Simulation summary

Within transition-state theory on optB88-vdW//r²SCAN+rVV10, the reaction Hf(NEtMe)4 → HfC12H32N4(H)* (in which the surface's O-H bond parts, with what it took from the surface in brackets; Hf(NEtMe)4 = tetrakis(ethylmethylamido)hafnium) at a full inhibitor layer of (dimethylamino)trimethylsilane (bound by SiMe3(NMe2) + H* → SiC3H9* + C2H7N; 2.5 per nm²) on amorphous HfO2 film surface with an areal OH density of 6.7/nm² (1.19 nm² periodic slab, gas held at 10 Pa) (remark: not checked against measurements; a product has no bond to the surface, and might desorb; an unconfirmed saddle; one patch of a glass that a learned potential made; the product can fall back, so it assumes a further step that takes 1 s; with estimated vibrations) is found to have a log₁₀ of the net reaction rate per surface site (s⁻¹) at 150 °C, side reactions ignored of -9.1, a log₁₀ of the net reaction rate per surface site (s⁻¹) at 250 °C, side reactions ignored of -11.3 and a log₁₀ of the net reaction rate per surface site (s⁻¹) at 350 °C, side reactions ignored of -12.7. Within ωB97M-V//PBE0-D3(BJ), gaseous Cr(dmap)3 (dmap: 1-dimethylamino-2-propoxo) is found to have a ground-state spin multiplicity of 4. A Si atom (in SiH3; bonded to 3 H, and to Co and Si of the surface) of reacted Si2H6 (split into SiH3 (on Co) and SiH3 (on Co and Si)) on CoSi2(111) (bare, Si-Co-Si termination) (surface coverage 0.91 nm⁻²) was studied in r²SCAN+rVV10 (remark: other products may be lower), where its shortest Si–H bond length equals 1.49 Å, its longest Si–H bond equals 1.71 Å, its Si–Co bond length to the surface equals 2.22 Å, its d(Si–Si) to the surface equals 2.47 Å and its height h above the top non-H atom of the adsorbate-free slab equals 1.7 Å. Within transition-state theory on r²SCAN+rVV10, the reaction [C2H3O2]* + Ti(NMe2)4 → NMe2* + [C2H3O2]Ti(NMe2)3* (Ti(NMe2)4 = tetrakis(dimethylamido)titanium) at a full inhibitor layer of acetic acid (bound by AcOH → C2H3O2* + ½ H2; 7.6 per nm²) on bare Ru(0001) surface (1.57 nm² periodic slab, gas held at 10 Pa) (remark: not checked against measurements; a surface atom is drawn up, over an unknown barrier; from a constrained structure, not a true saddle; the final products' energy is unknown; with estimated vibrations) is found to have a log₁₀ of the net reaction rate per surface site (s⁻¹) at 150 °C, side reactions ignored of -72.8, a log₁₀ of the net reaction rate per surface site (s⁻¹) at 250 °C, side reactions ignored of -60.2 and a log₁₀ of the net reaction rate per surface site (s⁻¹) at 350 °C, side reactions ignored of -51.6. Within ωB97M-V/SMD//B3LYP-D4 with no outer waters, aqueous [Ru(C3H2O4)(OH)(H2O)3] (octahedral, doublet, ligand bound by 2 carboxyl O; ligand, in any protonation state: malonate) is found to have a HOMO level of -8.805 eV, a LUMO level (possibly a diffuse orbital) of -0.303 eV, an implicit-solvent free energy of solvation of -299.9 kJ/mol and a total dipole μ_tot of 24.15 D. Within r²SCAN+rVV10, the reaction NH2(surface) + HF(g) → F(surface) + NH3(g) on AlN(10-10), with one NH2 on each top Al and one H on each top N, after replacing 6.5 NH2 per nm² by F (0.93 nm² cell) (remark: not checked against measurements) is found to have an average ΔE of reaction over the coverage range from zero to the present coverage of -1.24 eV and a coverage-averaged reaction energy, 4.3 nm⁻² → this coverage of -1.01 eV. the gas-phase reaction MoF6 + Si(NH2)3 → MoF5 + SiF(NH2)3 (second reactant: a molecular model of a K centre, which is a threefold Si with an unpaired electron; surface modeled: silicon nitride) was studied in r²SCAN-D4//ωB97X-D3(BJ) (remark: not checked against measurements; the pair has a much lower bound form, so the molecule may stay on the site instead), where its H(products) − H(reactants) at 298 K equals -256.8 kJ/mol. WO2Cl2 + Si2H6 → WH(O)2Cl + SiH3SiH2Cl (gas-phase ligand exchange) was studied in CCSD(T)//ωB97X-D3(BJ) (remark: not checked against measurements), where its H(products) − H(reactants) at 298 K equals 43.3 kJ/mol. Within optB88-vdW//rev-vdW-DF2, the loss of one H atom from adsorbed CH2CH to the Rh(211) surface, leaving CH2C* and H* (remark: the same calculation in rev-vdW-DF2 missed its lab check) is found to have an E_TS − E_IS, with the adsorbed reactant as initial state of 0.48 eV. A freestanding 3.02-nm-thick (0001)-oriented thin film of MoP (molybdenum phosphide) in P-6m2 (19 atomic layers thick, Mo-terminated top and bottom, current in the [1-100] direction at 300 K) was studied in RPBE on rescaled r²SCAN geometries (remark: not checked against measurements), where its width-normalized ballistic conductance at ΔE_F = -0.2 eV equals 23.1 G₀/nm, its width-normalized ballistic conductance at ΔE_F = -0.1 eV equals 24.0 G₀/nm, its width-normalized ballistic conductance at ΔE_F = +0.1 eV equals 21.1 G₀/nm and its width-normalized ballistic conductance at ΔE_F = +0.2 eV equals 20.7 G₀/nm. The reaction HCl(g) → Cl(surface) + 1/2 H2(g) on initially bare RuAl(110), after adsorbing 8.0 Cl per nm² (1.00 nm² cell) was studied in r²SCAN+rVV10 (remark: this method missed its lab check; r2SCAN+rVV10's magnetism here may be an artefact), where its average ΔE of reaction over the coverage range from zero to the present coverage equals -1.53 eV. Gd-doped tetragonal (P42/nmc) ZrO2 with Gd on 18.8% of cation sites and compensating vacancies on 4.69% of O sites (stress-free, Zr26Gd6O61 SQS supercell, one configuration) was studied in DFT-r2SCAN (remark: not checked against measurements; the tetragonal cell has distorted in this method; nearer to cubic than to tetragonal), where its smallest pseudocubic lattice constant equals 5.172 Å, its intermediate edge length of the pseudocubic cell equals 5.180 Å and its longest pseudocubic axis equals 5.181 Å. Within DFT-r2SCAN, S at the O position in Pb2ZrTiO6 (PZT 50/50) in R3m (occupying the 9b position, with site-to-neighbor distances to 1 Ti and 1 Zr averaging 2.05 Å) is found to have a Bader charge on S for defect charge state q = +6 of 1.86 e and a Bader charge on S for defect charge state q = 0 of -1.11 e. Within CCSD(T)//ωB97X-D3(BJ), electron-impact ion-pair formation from gas-phase LaCl3(AsH3) giving LaCl2(AsH3)⁺ and Cl⁻ (remark: not checked against measurements) is found to have a thermochemical threshold at 0 K of 7.26 eV. Within RPBE//r²SCAN+rVV10, the reaction O(surface) + Br2(g) → 2 Br(surface) + 1/2 O2(g) on initially bare monoclinic ZrO2 (-111) surface after exchanging 6.8 O nm⁻² for 2 Br apiece (1.33 nm^2 surface supercell) (remark: not checked against measurements; a rebuilt layer, which a real surface needn't reach) is found to have an average ΔE of reaction over the coverage range from zero to the present coverage of 1.30 eV. Within LAK on r²SCAN geometries, an O atom (bonded to 4 Zn; 2.43 Å from the defect) at an O vacancy (charge 0; the missing O was bonded to 1 In, 1 Ga and 2 Zn; nearest metals Ga at 1.5 Å, Zn at 1.5 Å, Zn at 2.3 Å, In at 2.7 Å and Ga at 3.4 Å) in In-Ga-Zn oxide (amorphous, 1:3:2 metal atomic ratio) (remark: such values missed their lab check; a learned potential made the glass) is found to have a ¹⁷O QCC (C_Q) of 2.65 MHz.